Computed values

Formula, Space group, Case, Theory, Result
ordered Sn0.75Ge0.25O2, "R-3, no. 148", -, r²SCAN, cell parameter a 7.011 angstrom; c-axis lattice parameter 8.853 angstrom
Hf2TiC3, "P-3m1, no. 164", "molybdenum replacing titanium (Mo_Ti), 1 of 4 replaced", GGA-PBEsol, cell parameter a 3.189 angstrom; c-axis lattice parameter 7.793 angstrom; mean distance between the dopant and its 6 nearest neighbours 2.197 angstrom; relative change in volume per atom -0.203 %
Hf2Au, -, "(001) film, approximately 12 Å thick", GGA-PBEsol, cell parameter a 3.206 angstrom; avg. NN distance rNN 2.912 angstrom; out-of-plane distance between the outermost atoms 9.331 angstrom
GeSiN2O, "Cm, no. 8", "gallium replacing silicon (Ga_Si), 1 of 6 replaced", GGA-PBE, cell parameter a 5.729 angstrom; b-axis length 9.273 angstrom; c-axis lattice parameter 5.087 angstrom; mean distance between the dopant and its 4 nearest neighbours 1.890 angstrom; relative change in volume per atom 3.267 %
In2AuSb3, "Cm, no. 8", "germanium replacing indium (Ge_In), 1 of 10 replaced", GGA-PBEsol, cell parameter a 7.647 angstrom; b-axis length 13.78 angstrom; c-axis lattice parameter 4.531 angstrom; mean distance between the dopant and its 4 nearest neighbours 2.674 angstrom; relative change in volume per atom -1.003 %
Cd3Zn3S4Se2, "P3m1, no. 156", "gallium replacing cadmium (Ga_Cd) (site 2 of 3), 1 of 9 replaced", GGA-PBEsol, cell parameter a 4.002 angstrom; c-axis lattice parameter 19.85 angstrom; mean distance between the dopant and its 4 nearest neighbours 2.460 angstrom; relative change in volume per atom -0.247 %
Ge2InSbTe5, "P3m1, no. 156", "aluminum replacing germanium (Al_Ge) (site 1 of 2), 1 of 8 replaced", rVV10, cell parameter a 4.307 angstrom; c-axis lattice parameter 17.55 angstrom; mean distance between the dopant and its 3 nearest neighbours 2.776 angstrom; relative change in volume per atom -0.596 %
Ti2CN, "R-3m, no. 166", "sulfur replacing nitrogen (S_N), 1 of 7 replaced", r²SCAN, cell parameter a 3.061 angstrom; c-axis lattice parameter 15.07 angstrom; mean distance between the dopant and its 6 nearest neighbours 2.332 angstrom; relative change in volume per atom 4.037 %